The boron–boron complex (B_{C}–B_{C}) in cubic diamond (C) (defect charge 0, local symmetry D3d) was studied in DFT-r2SCAN, where its mean B–C bond length over 3 bonds for the other of the two B atoms in the defect equals 1.532 Å, its mean B–C distance (one B of the defect pair to 3 C neighbours) equals 1.532 Å and its net integrated spin magnetization equals 0 μB.